Computed values

- BaO3Pt (space group Cmcm, no. 63): r²SCAN+D3(BJ) volume per atom 13.6 Å³/atom
- InGa$_{3}$AsSb$_{3}$ (space group R3m), (0001) biaxial strain, ε$_{∥}$ = -4.5%, ε$_{⊥}$ = 0: GGA-PBEsol softest optical mode frequency at q = 0 (negative if unstable) 22.54 cm^-1